DFT results

compound & space group & method & formation energy [eV per atom] \\
\hline
KZnPuO5 & C2/c & r2SCAN & -2.13 \\
Cs4PaU3O12 & Im-3m & r2SCAN+U & -3.16 \\